Simulation summary

With DFT-r2SCAN, we obtain for MgBeHfS4 [Pnma] a theoretical density of 4.20 g/cm^3, an energy relative to the most stable decomposition products of 71 meV per atom and an energy of cohesion of 4.91 eV per atom. Calculations on LiSc2PSe2 [P-3m1] with evGW0 yield a theoretical energy gap of 1.27 eV. With DFT-HSE06, we obtain for MnTi3O8 [P-4m2] a theoretical minimum direct energy gap of 1.86 eV. Calculations on KHfTi2N4 [P21/m] with the RPA on the rivals' mixture (on r2SCAN's orbitals) yield an E_RPA(compound) − E_RPA(competing phases) of 42 meV per atom.